Computed values

H-passivated Si(001)-(2×1) with −3.0% biaxial in-plane strain, neutral Ge atom on Si's site, slab model with a 2.22 nm² lateral cell | r2SCAN+rVV10 | mean Ge-host bond distance (Ge in the 6th atomic layer) 2.36 angstrom | mean length of the Ge atom's bonds to the host (in the ninth atomic layer) 2.36 Å